Calculated properties

At the r2SCAN+rVV10 level, K3CePu3Se8 (R-3m) shows a nearest neighbours (Pu–Se) of 2.90 Å, a nearest neighbours (Ce–Se) of 2.92 Å and a nearest neighbours (K–Se) of 3.30 Å.